Relaxed structures from a DFT study of interstitial Be at the Sb core of the 90° Shockley partial in GaSb (F-43m)

They can include metastable forms and reference structures, such as a clean host or a free molecule. Learned potentials proposed many of the starting structures, and made any amorphous part.

The defect in the dipole's cell (BeGa288Sb288, charge -2), relaxed in r2SCAN:
577
Lattice="21.2393 -21.3152 0.0118 23.7565 21.3152 -0.032 0 0 17.3492" pbc="T T T"
Sb 22.122 -18.212 0.02
Ga 24.595 -17.311 0.016
Sb 24.492 -14.654 0.009
Ga 19.475 -13.764 0.009
Ga 26.957 -13.716 0.001
Sb 11.879 -11.117 0.011
Sb 19.441 -11.099 0.008
Sb 26.925 -11.074 -0.003
Ga 21.95 -10.214 0.004
Sb 21.982 -7.555 0.006
Ga 16.979 -6.656 -0.001
Ga 24.489 -6.659 0
Ga 9.306 -6.629 0.016
Sb 9.215 -3.963 0.021
Sb 24.603 -4.002 0.003
Sb 31.993 -4.039 -0.011
Ga 4.157 -3.108 0.022
Ga 19.651 -3.117 0
Ga 27.112 -3.097 -0.006
Sb 20 -0.469 0
Sb 41.384 -0.472 -0.001
Sb 27.439 -0.448 0.013
Ga 22.514 0.447 -0.011
Ga 29.977 0.438 0
Ga 38.878 0.404 0.014
Sb 22.851 3.095 -0.001
Sb 30.442 3.072 0.016
Sb 15.514 3.231 -0.001
Ga 33.069 3.875 0.031
Ga 17.994 4.05 -0.001
Ga 25.38 3.997 0.004
Sb 33.09 6.576 0.011
Sb 18.067 6.682 -0.003
Sb 25.503 6.656 -0.003
Ga 28.029 7.534 0.006
Ga 35.621 7.496 -0.012
Ga 20.552 7.56 -0.007
Sb 20.577 10.206 -0.005
Sb 28.066 10.2 -0.003
Ga 15.607 11.068 0.014
Ga 23.065 11.102 -0.009
Ga 30.585 11.084 0.004
Sb 15.575 13.705 0.038
Sb 23.029 13.757 -0.009
Sb 30.558 13.756 -0.007
Ga 18.052 14.582 0.016
Ga 25.521 14.649 -0.011
Sb 25.42 17.305 -0.012
Ga 20.4 18.18 0.001
Sb 39.202 -4.097 0.056
Sb 3.8 -0.451 0.111
Ga 1.266 0.447 0.052
Ga 8.605 0.427 0.081
Ga 14.94 0.673 0.345
Ga 12.654 0.663 1.344
Sb 13.226 -3.87 2.004
Ga 35.233 0.223 1.991
Sb 11.873 3.155 2.025
Sb 30.636 -11.08 2.137
Ga 33.137 -10.251 2.148
Sb 33.125 -7.621 2.15
Ga 13.173 -6.561 2.093
Ga 15.854 -3.054 2.143
Sb 34.534 2.926 2.103
Ga 7.033 4.059 2.123
Ga 14.284 4.148 2.131
Ga 9.422 7.606 2.092
Sb 18.374 -18.199 2.177
Ga 20.864 -17.304 2.184
Sb 20.748 -14.649 2.177
Sb 28.196 -14.616 2.152
Ga 15.698 -13.76 2.179
Ga 23.24 -13.765 2.174
Sb 15.671 -11.085 2.169
Sb 23.196 -11.111 2.17
Ga 10.624 -10.18 2.186
Ga 18.189 -10.197 2.181
Ga 25.684 -10.215 2.17
Sb 25.705 -7.567 2.167
Sb 10.636 -7.479 2.178
Sb 18.217 -7.529 2.187
Ga 20.743 -6.659 2.178
Ga 28.198 -6.697 2.154
Ga 35.575 -6.671 2.21
Sb 28.276 -4.054 2.155
Sb 5.463 -3.973 2.199
Sb 20.859 -3.999 2.186
Ga 30.761 -3.204 2.165
Ga 23.384 -3.1 2.172
Ga 37.969 -3.142 2.211
Ga 7.968 -3.025 2.235
Sb 31.086 -0.59 2.158
Sb 37.767 -0.481 2.226
Sb 16.403 -0.438 2.244
Sb 23.668 -0.448 2.185
Ga 18.895 0.436 2.203
Ga 26.196 0.46 2.159
Ga 42.557 0.47 2.164
Sb 4.599 3.101 2.175
Sb 19.145 3.091 2.169
Sb 26.619 3.1 2.172
Ga 37.02 3.95 2.15
Ga 21.642 3.992 2.17
Ga 29.198 3.958 2.191
Sb 21.764 6.648 2.163
Sb 29.293 6.633 2.173
Sb 36.947 6.628 2.15
Sb 14.35 6.759 2.161
Ga 31.846 7.481 2.189
Ga 16.846 7.559 2.164
Ga 24.264 7.553 2.164
Sb 16.857 10.19 2.166
Sb 24.308 10.212 2.162
Sb 31.87 10.182 2.169
Ga 19.337 11.075 2.168
Ga 26.813 11.109 2.162
Sb 19.304 13.716 2.174
Sb 26.793 13.772 2.161
Ga 21.772 14.635 2.161
Ga 29.301 14.676 2.164
Sb 21.668 17.287 2.16
Ga 24.135 18.191 2.154
Sb 23.813 20.851 2.169
Sb 35.506 -4.015 2.264
Ga 5.102 0.458 2.262
Sb 7.689 -0.359 2.422
Be 33.302 -0.215 2.876
Sb 12.663 -0.384 3.873
Ga 12.079 -2.981 4.227
Ga 10.67 4.114 4.224
Sb 10.657 6.743 4.247
Sb 24.479 -14.662 4.345
Sb 16.996 -14.635 4.347
Ga 26.957 -13.771 4.337
Sb 11.882 -11.122 4.349
Sb 19.455 -11.095 4.344
Sb 26.905 -11.127 4.334
Ga 29.387 -10.255 4.316
Ga 14.394 -10.17 4.329
Ga 21.96 -10.216 4.342
Sb 21.989 -7.559 4.34
Sb 29.376 -7.628 4.328
Sb 14.409 -7.475 4.304
Ga 31.876 -6.844 4.327
Ga 24.49 -6.662 4.336
Sb 31.848 -4.238 4.331
Sb 39.231 -4.056 4.343
Sb 24.601 -4.009 4.334
Ga 27.106 -3.117 4.325
Sb 27.365 -0.466 4.327
Ga 29.882 0.367 4.285
Ga 38.943 0.503 4.332
Sb 30.481 2.993 4.33
Sb 15.43 3.097 4.275
Sb 22.856 3.097 4.34
Sb 38.374 3.118 4.329
Sb 8.204 3.229 4.329
Ga 33.173 3.724 4.303
Ga 17.919 3.973 4.329
Ga 25.383 4.003 4.333
Ga 40.872 4.022 4.325
Sb 33.127 6.48 4.329
Sb 18.036 6.626 4.326
Sb 25.512 6.667 4.33
Ga 20.525 7.522 4.33
Ga 35.634 7.489 4.319
Ga 13.13 7.611 4.327
Ga 28.038 7.558 4.326
Sb 13.122 10.235 4.326
Sb 20.565 10.173 4.329
Sb 28.09 10.231 4.326
Ga 15.617 11.069 4.322
Ga 23.049 11.087 4.329
Ga 30.616 11.136 4.322
Sb 15.596 13.703 4.324
Sb 23.02 13.743 4.328
Sb 30.624 13.826 4.323
Ga 18.062 14.612 4.334
Ga 25.508 14.64 4.326
Sb 25.397 17.295 4.327
Ga 20.434 18.198 4.331
Sb 22.121 -18.208 4.358
Ga 24.597 -17.312 4.356
Ga 19.498 -13.754 4.351
Ga 16.955 -6.616 4.356
Ga 9.391 -6.508 4.355
Sb 17.039 -3.943 4.367
Sb 9.416 -3.796 4.362
Ga 4.123 -3.117 4.355
Ga 19.613 -3.096 4.354
Sb 3.773 -0.457 4.362
Sb 19.956 -0.448 4.436
Sb 41.423 -0.449 4.352
Ga 15.147 0.424 4.393
Ga 22.494 0.448 4.385
Ga 1.263 0.455 4.353
Ga 34.25 -3.261 4.506
Ga 8.794 0.663 4.698
Sb 33.66 -0.711 5.144
Ga 11.075 0.653 5.699
Sb 31.065 -0.699 6.393
Sb 37.752 -0.493 6.425
Sb 11.818 3.144 6.371
Ga 9.427 7.576 6.439
Sb 18.378 -18.205 6.541
Ga 20.867 -17.31 6.537
Sb 20.748 -14.654 6.526
Sb 28.187 -14.615 6.523
Ga 23.24 -13.773 6.521
Ga 15.71 -13.749 6.512
Sb 15.677 -11.078 6.496
Sb 23.189 -11.118 6.516
Sb 30.633 -11.104 6.483
Ga 10.624 -10.182 6.513
Ga 18.197 -10.202 6.511
Ga 25.677 -10.228 6.504
Ga 33.121 -10.247 6.512
Sb 25.687 -7.583 6.509
Sb 33.116 -7.626 6.516
Sb 10.634 -7.483 6.521
Sb 18.229 -7.54 6.506
Ga 35.613 -6.814 6.524
Ga 20.753 -6.664 6.51
Ga 28.178 -6.725 6.501
Ga 13.168 -6.563 6.494
Sb 28.219 -4.089 6.511
Sb 5.434 -4.003 6.513
Sb 20.874 -4.007 6.507
Sb 13.213 -3.871 6.484
Ga 30.701 -3.299 6.493
Ga 37.982 -3.164 6.489
Ga 7.928 -3.052 6.511
Ga 23.401 -3.107 6.508
Sb 23.732 -0.459 6.525
Ga 26.241 0.464 6.509
Ga 42.599 0.466 6.525
Sb 4.589 3.11 6.52
Sb 19.115 3.08 6.505
Sb 26.629 3.106 6.492
Ga 14.303 4.01 6.461
Ga 21.625 3.979 6.5
Ga 29.203 3.968 6.46
Ga 37.069 3.987 6.516
Ga 7.036 4.065 6.526
Sb 21.755 6.639 6.499
Sb 29.293 6.64 6.482
Sb 14.328 6.66 6.478
Sb 36.958 6.654 6.495
Ga 16.817 7.527 6.486
Ga 24.256 7.544 6.493
Ga 31.845 7.488 6.461
Sb 16.843 10.168 6.485
Sb 24.302 10.203 6.495
Sb 31.869 10.187 6.478
Ga 19.327 11.061 6.491
Ga 26.806 11.096 6.49
Sb 19.305 13.707 6.487
Sb 26.779 13.757 6.492
Ga 21.773 14.635 6.497
Ga 29.283 14.654 6.483
Sb 21.676 17.29 6.5
Ga 24.145 18.198 6.504
Sb 23.876 20.866 6.525
Sb 35.589 -4.194 6.552
Ga 15.805 -3.013 6.56
Sb 7.341 -0.436 6.62
Ga 4.859 0.448 6.576
Ga 18.654 0.442 6.594
Sb 34.555 3.04 6.56
Sb 16.054 -0.352 6.745
Ga 35.307 0.476 6.787
Sb 11.074 -0.415 8.205
Sb 14.444 -7.525 8.641
Sb 39.221 -4.099 8.642
Ga 11.711 -3.01 8.555
Sb 27.493 -0.458 8.635
Ga 30.064 0.435 8.631
Ga 38.875 0.401 8.626
Sb 30.462 3.077 8.627
Ga 10.684 4.089 8.56
Sb 33.093 6.597 8.644
Sb 10.647 6.715 8.607
Ga 28.026 7.536 8.649
Ga 13.13 7.563 8.646
Ga 30.584 11.087 8.646
Ga 18.062 14.576 8.648
Sb 22.122 -18.213 8.713
Ga 24.595 -17.313 8.702
Sb 16.97 -14.654 8.692
Sb 24.489 -14.657 8.691
Ga 19.478 -13.763 8.695
Ga 26.955 -13.721 8.681
Sb 11.881 -11.109 8.689
Sb 19.442 -11.098 8.688
Sb 26.921 -11.08 8.676
Ga 14.404 -10.205 8.67
Ga 21.951 -10.214 8.685
Ga 29.413 -10.208 8.652
Sb 21.981 -7.554 8.687
Sb 29.43 -7.566 8.666
Ga 16.981 -6.654 8.679
Ga 24.489 -6.661 8.682
Ga 31.926 -6.708 8.684
Ga 9.305 -6.628 8.689
Sb 31.972 -4.066 8.675
Sb 9.214 -3.963 8.697
Sb 17.102 -3.992 8.674
Sb 24.599 -4.001 8.688
Ga 4.158 -3.11 8.703
Ga 19.652 -3.114 8.682
Ga 27.108 -3.103 8.682
Sb 20.001 -0.466 8.682
Sb 41.383 -0.473 8.674
Ga 22.517 0.448 8.673
Sb 38.343 3.043 8.687
Sb 8.268 3.106 8.662
Sb 22.851 3.096 8.668
Sb 15.512 3.231 8.672
Ga 33.074 3.904 8.659
Ga 25.379 3.999 8.656
Ga 40.838 3.997 8.685
Ga 17.991 4.051 8.67
Sb 18.065 6.683 8.66
Sb 25.501 6.658 8.661
Ga 35.628 7.507 8.66
Ga 20.55 7.559 8.666
Sb 13.123 10.19 8.654
Sb 20.577 10.204 8.664
Sb 28.065 10.202 8.657
Ga 15.621 11.019 8.663
Ga 23.064 11.103 8.664
Sb 15.605 13.642 8.674
Sb 23.03 13.757 8.667
Sb 30.558 13.758 8.653
Ga 25.522 14.649 8.667
Sb 25.422 17.305 8.671
Ga 20.416 18.18 8.664
Ga 34.487 -3.294 8.756
Sb 3.8 -0.452 8.807
Ga 1.266 0.447 8.768
Ga 8.604 0.426 8.759
Ga 14.939 0.673 9.021
Sb 34.992 -0.703 9.122
Ga 12.654 0.661 10.02
Sb 13.227 -3.867 10.68
Sb 37.548 -0.686 10.652
Sb 11.874 3.152 10.699
Sb 28.192 -14.622 10.831
Sb 15.646 -11.126 10.849
Sb 23.2 -11.108 10.85
Sb 30.625 -11.096 10.819
Ga 33.12 -10.274 10.835
Ga 25.69 -10.202 10.848
Sb 25.722 -7.551 10.847
Sb 33.109 -7.649 10.845
Ga 28.218 -6.663 10.835
Ga 13.173 -6.557 10.77
Sb 28.319 -4.01 10.839
Ga 37.992 -3.296 10.823
Ga 15.854 -3.051 10.82
Ga 30.821 -3.141 10.85
Sb 31.112 -0.491 10.844
Ga 26.257 0.455 10.811
Sb 19.147 3.1 10.843
Sb 26.617 3.104 10.82
Ga 36.888 3.816 10.831
Ga 21.647 3.996 10.844
Ga 29.181 3.975 10.806
Ga 7.034 4.054 10.802
Ga 14.284 4.144 10.806
Sb 36.875 6.538 10.826
Sb 29.284 6.648 10.816
Sb 21.763 6.653 10.838
Sb 14.352 6.753 10.837
Ga 16.852 7.543 10.834
Ga 31.822 7.532 10.812
Ga 9.417 7.593 10.773
Ga 24.267 7.551 10.835
Sb 16.865 10.168 10.832
Sb 24.307 10.211 10.836
Sb 31.86 10.216 10.819
Ga 19.336 11.077 10.833
Ga 26.815 11.101 10.832
Sb 19.299 13.719 10.83
Sb 26.792 13.765 10.837
Ga 21.768 14.632 10.835
Ga 29.302 14.666 10.835
Sb 21.66 17.284 10.835
Ga 24.126 18.188 10.834
Sb 18.368 -18.22 10.882
Ga 20.859 -17.311 10.878
Sb 20.742 -14.656 10.862
Ga 15.643 -13.82 10.858
Ga 23.236 -13.764 10.855
Ga 10.623 -10.174 10.86
Ga 18.168 -10.222 10.859
Sb 10.636 -7.474 10.853
Sb 18.208 -7.547 10.866
Ga 35.608 -6.878 10.87
Ga 20.736 -6.667 10.858
Sb 35.579 -4.276 10.922
Sb 5.463 -3.982 10.876
Sb 20.859 -4.003 10.867
Ga 23.386 -3.1 10.856
Ga 7.968 -3.028 10.911
Sb 16.406 -0.435 10.92
Sb 23.709 -0.449 10.85
Ga 18.896 0.443 10.881
Ga 42.475 0.437 10.888
Ga 5.107 0.453 10.948
Sb 34.239 3.001 10.869
Sb 4.602 3.095 10.855
Sb 23.761 20.844 10.867
Ga 33.59 0.393 11.02
Sb 7.693 -0.363 11.102
Sb 12.666 -0.384 12.548
Ga 12.079 -2.98 12.902
Ga 10.672 4.105 12.899
Sb 10.657 6.732 12.923
Sb 22.135 -18.212 13.035
Ga 24.608 -17.304 13.032
Sb 16.94 -14.701 13.024
Sb 24.489 -14.652 13.021
Ga 19.455 -13.791 13.027
Ga 26.966 -13.752 13.012
Sb 11.879 -11.125 13.024
Sb 19.436 -11.124 13.02
Sb 26.924 -11.101 13.01
Ga 14.386 -10.176 13.005
Ga 21.947 -10.228 13.018
Ga 29.406 -10.209 12.992
Sb 21.99 -7.566 13.016
Sb 29.422 -7.567 13.004
Sb 14.407 -7.479 12.979
Ga 24.495 -6.656 13.013
Ga 31.916 -6.722 13.008
Ga 16.951 -6.619 13.031
Ga 9.39 -6.509 13.031
Sb 31.974 -4.085 13.012
Sb 39.235 -4.095 13.013
Sb 24.622 -4 13.012
Sb 17.038 -3.945 13.042
Sb 9.416 -3.798 13.037
Ga 34.43 -3.181 13.038
Ga 4.118 -3.127 13.032
Ga 19.611 -3.093 13.028
Ga 27.133 -3.095 13.008
Sb 34.915 -0.599 13.001
Sb 3.762 -0.466 13.036
Sb 41.195 -0.481 13.022
Sb 27.421 -0.443 13
Ga 38.519 0.338 12.999
Ga 1.249 0.446 13.027
Ga 22.518 0.448 13.05
Ga 29.932 0.468 12.999
Sb 38.243 3.01 13.006
Sb 15.434 3.098 12.95
Sb 22.866 3.098 13.011
Sb 30.397 3.1 13.001
Sb 8.208 3.223 13.004
Ga 40.78 3.943 13.003
Ga 17.922 3.98 13.008
Ga 25.397 3.998 13.005
Ga 32.981 3.981 13.008
Sb 18.037 6.634 13.01
Sb 33.06 6.646 13
Sb 25.517 6.663 13.001
Ga 20.526 7.531 13.007
Ga 28.044 7.549 12.998
Ga 35.615 7.486 12.998
Ga 13.129 7.597 13.004
Sb 13.122 10.216 13.004
Sb 20.559 10.185 13.007
Sb 28.09 10.224 12.999
Ga 15.633 11.002 13.008
Ga 23.048 11.086 13.005
Ga 30.614 11.133 12.999
Sb 15.622 13.614 13.014
Sb 23.012 13.742 13.006
Sb 30.624 13.822 12.999
Ga 18.062 14.582 13.004
Ga 25.504 14.632 13.003
Sb 25.389 17.288 13.005
Ga 20.422 18.199 13.004
Sb 19.971 -0.446 13.105
Ga 15.149 0.425 13.067
Ga 8.802 0.658 13.374
Ga 11.08 0.652 14.376
Ga 33.594 0.39 14.996
Sb 11.822 3.142 15.048
Ga 42.513 0.434 15.149
Sb 34.228 3.001 15.148
Ga 14.307 4.007 15.137
Ga 9.425 7.574 15.109
Sb 18.365 -18.225 15.192
Ga 20.857 -17.316 15.195
Sb 20.743 -14.658 15.193
Sb 28.188 -14.616 15.195
Ga 15.637 -13.822 15.185
Ga 23.239 -13.766 15.19
Sb 15.645 -11.13 15.167
Sb 23.2 -11.107 15.187
Sb 30.628 -11.107 15.152
Ga 33.111 -10.251 15.177
Ga 10.622 -10.181 15.191
Ga 18.169 -10.233 15.183
Ga 25.691 -10.201 15.175
Sb 18.217 -7.563 15.178
Sb 33.107 -7.631 15.179
Sb 10.633 -7.483 15.195
Sb 25.721 -7.548 15.18
Ga 35.609 -6.867 15.178
Ga 20.743 -6.675 15.18
Ga 28.216 -6.654 15.172
Ga 13.167 -6.562 15.167
Sb 35.588 -4.269 15.154
Sb 5.436 -4.012 15.188
Sb 20.871 -4.015 15.176
Sb 28.317 -4.002 15.18
Sb 13.213 -3.87 15.158
Ga 38.005 -3.301 15.205
Ga 7.928 -3.056 15.184
Ga 23.399 -3.109 15.178
Ga 30.818 -3.129 15.168
Ga 15.804 -3.011 15.233
Sb 23.744 -0.461 15.195
Sb 31.101 -0.479 15.159
Ga 4.866 0.445 15.238
Ga 26.259 0.462 15.187
Sb 4.597 3.108 15.191
Sb 19.121 3.084 15.181
Sb 26.619 3.109 15.185
Ga 36.876 3.812 15.179
Ga 21.634 3.981 15.174
Ga 29.179 3.988 15.194
Ga 7.04 4.065 15.198
Sb 36.871 6.535 15.169
Sb 21.758 6.642 15.174
Sb 14.332 6.657 15.155
Sb 29.283 6.656 15.181
Ga 16.819 7.529 15.18
Ga 24.264 7.538 15.171
Ga 31.825 7.526 15.194
Sb 16.843 10.17 15.197
Sb 24.303 10.199 15.171
Sb 31.859 10.211 15.178
Ga 19.323 11.07 15.178
Ga 26.81 11.086 15.17
Sb 19.289 13.718 15.184
Sb 26.78 13.748 15.168
Ga 21.762 14.635 15.176
Ga 29.285 14.644 15.163
Sb 21.655 17.289 15.179
Ga 24.127 18.195 15.176
Sb 23.821 20.859 15.175
Sb 37.571 -0.695 15.333
Sb 7.344 -0.44 15.29
Ga 18.66 0.444 15.262
Sb 16.059 -0.351 15.417
Sb 35.062 -0.656 16.872
Sb 11.075 -0.416 16.88
Ga 11.711 -3.011 17.229
Ga 10.686 4.092 17.234
Ga 14.4 -10.209 17.337
Ga 29.416 -10.197 17.32
Sb 29.436 -7.554 17.333
Sb 14.442 -7.529 17.311
Ga 31.929 -6.683 17.339
Sb 17.1 -3.994 17.343
Ga 34.498 -3.219 17.296
Sb 38.326 3.038 17.325
Sb 8.27 3.107 17.336
Ga 40.821 3.994 17.318
Sb 10.649 6.719 17.279
Ga 13.132 7.568 17.316
Sb 13.124 10.196 17.32
Sb 16.966 -14.656 17.353
